First-principles data

ThCuAl in P-62m / r²SCAN / net magnetic moment 0.00 μB/atom
Ni(NH3)2Cl2 in Cm / r2SCAN+rVV10 / binding energy of chains 380 meV/Å
BaSrAsI in P-3m1 / r²SCAN / volume 39.3 Å³/atom
NaCoTiO₄ in P2₁/m / r2SCAN+U / net magnetic moment 0.00 μB/atom